| Compound | Symmetry | System | Theory | Density of states within about 0.4 eV of the Fermi level [states/eV per atom] |
|---|---|---|---|---|
| MoB | C2/c | Ru substituting for Mo, 1 in 14 | r2SCAN-L | 0.452 |
| Ba5Mg4In4 | C2/m | - | r2SCAN+SOC | 0.769 |